| compound | space group | case | method | remark | theoretical energy gap [eV] |
|---|---|---|---|---|---|
| Sn₂SiGeO₈ | Pmmm | +0.5% (001) biaxial strain | AM05 | - | 0.39 |
| AlGa₂BN₄ | Pm | - | PBE0@PBE | - | 4.49 |
| Ru₂CaBaO₆ | I4̄2m | - | r²SCAN | - | 0.00 |
| Al₂NiRu | Cmmm | - | GGA-PBE | - | 0.00 |
| CaCO3 | Pnma | +1.6% biaxial strain in the (001) plane | HSE06@PBE | - | 7.07 |
| ZrWO5 | I4mm | - | HSE06@PBE | - | 3.17 |
| Pt₂Sb | P4/nmm | - | TPSS | - | 0.00 |
| GeSiO4 | Cmmm | +2% uniaxial strain along [100], other dimensions held | GGA-PBE | - | 2.51 |
| BaTe3 | P-421m | - | HSE06@PBE | - | 1.12 |
| NbTaNa₂O₆ | R3 | +1% (0001) biaxial strain | HSE06@PBE | - | 6.19 |
| PbTiBa₂O₆ | P4/mmm | - | r²SCAN | doubtful: two programs disagree under PBEsol | 1.09 |
| CuAgWTi | P4mm | - | LDA (VWN) | - | 0.00 |